DFT (r2SCAN) run on Sc3Ni5Cu7Cd3 (P3m1) finished: mean linear thermal expansion coefficient at 300 K within the full quasi-harmonic approximation (r2SCAN) = 14.3 ×10⁻⁶ K⁻¹, proportion of the positive part of the thermal expansion coefficient α at 300 K cancelled by phonons with Grüneisen parameter γ < 0, from the r2SCAN functional = 0.00 %
hybrid DFT (HSE06) run on ordered K0.5Li0.5O (P21/m) finished: calculated smallest direct gap = 4.36 eV